compound, space group, case, theory, remark, result
bare monoclinic ZrO2(-111), -, "F atom (bonded to C, and to Zr of the surface) of intact adsorbed CF4, coverage 0.75 per nm²", r2SCAN on r2SCAN+rVV10 geometries, -, "Bader charge of F (ground state) -0.67 e; Bader charge of F (with the core hole, counting its charge) 0.05 e; adsorbate's gain of Bader electrons with the core hole (which overstates the charge transfer) 0.06"
bare monoclinic-phase HfO₂ (001) substrate, -, "F atom (in C5HF6O2; bonded to C; F-C 1.35 Å; one of 3 alike) of reacted hexafluoroacetylacetone (enol) (split into C5HF6O2 (on Hf and O) and H (on O)), coverage 0.95 per nm²", r2SCAN on r2SCAN+rVV10 geometries, "the surface is metastable, as it has a lower form; other products may be lower", "Bader charge of F (ground state) -0.66 e; Bader charge of F (with the core hole, counting its charge) 0.07 e; adsorbate's gain of Bader electrons with the core hole (which overstates the charge transfer) 0.15; range of the initial-state F 1s shifts over the like atoms (highest less lowest) 0.17 eV"
"Ge(100)-p(2×2) (clean, buckled dimers)", -, "F atom (in F2S; bonded to S; one of 2 alike) of reacted SF4 (split into F2S (on Ge) and 2 × F (on Ge)), coverage 0.78 per nm²", r2SCAN on r2SCAN+rVV10 geometries, "other products may be lower; less sure, as electrons probably drifted into a level that the hole pulls down", "Bader charge of F (with the core hole, counting its charge) 0.02 e; adsorbate's gain of Bader electrons with the core hole (which overstates the charge transfer) 0.69"
"hydroxylated hexagonal La2O3(0001), with 10.0 OH per nm²", -, "F atom (bonded to 3 La of the surface) of reacted ClF3 (split into ClF2 (on La) and F (on La)), coverage 0.83 per nm²", r2SCAN on r2SCAN+rVV10 geometries, "one of several forms of this termination; the surface is metastable, as it has a lower form; other products may be lower; a little less sure, as it converged slowly", "Bader charge of F (with the core hole, counting its charge) -0.04 e; adsorbate's gain of Bader electrons with the core hole (which overstates the charge transfer) 0.20"
bare MgO(100), -, "F atom (in C4F5; bonded to C, and to Mg of the surface; one of 2 alike) of reacted hexafluorobutadiene (split into C4F5 (on Mg and O) and F (on Mg)), coverage 0.71 per nm²", r2SCAN on r2SCAN+rVV10 geometries, other products may be lower, "Bader charge of F (ground state) -0.70 e; Bader charge of F (with the core hole, counting its charge) 0.01 e; adsorbate's gain of Bader electrons with the core hole (which overstates the charge transfer) 0.13; range of the initial-state F 1s shifts over the like atoms (highest less lowest) 0.11 eV"
pristine (101) facet of anatase TiO₂, -, "F atom (bonded to C; one of 2 alike) of intact adsorbed CHF3, coverage 0.86 per nm²", r2SCAN on r2SCAN+rVV10 geometries, -, "Bader charge of F (ground state) -0.66 e; Bader charge of F (with the core hole, counting its charge) 0.08 e; adsorbate's gain of Bader electrons with the core hole (which overstates the charge transfer) 0.06"
fluorinated ZnO(101̄0) (wurtzite) with F at 11.9 per nm², -, "surface F atom (bonded to 3 Zn; 3.0 Å below the adsorbate-free surface's top heavy atom; one of 2 alike) beside reacted HCl (split into Cl (on Zn) and H (on O)), coverage 0.75 per nm²", r2SCAN on r2SCAN+rVV10 geometries, "the surface is metastable, as it has a lower form; other products may be lower", "Bader charge of F (ground state) -0.79 e; Bader charge of F (with the core hole, counting its charge) -0.07 e; range of the initial-state F 1s shifts over the like atoms (highest less lowest) 0.17 eV"
Os, P63/mmc, "interstitial F, most stable site, F next to 4 Os", r²SCAN, -, Bader charge of F -0.67 e; Bader volume of F 6.4 Å³
zircon-type hafnium silicate, -, "complex of a F dopant on an O site and a La dopant on a Hf site, charge 0, atom: F with 1 Si at 1.65 Å, 1 La at 2.40 Å and 1 Hf at 2.43 Å, part of the defect", r²SCAN, -, Bader charge of F (ground state) -0.86 e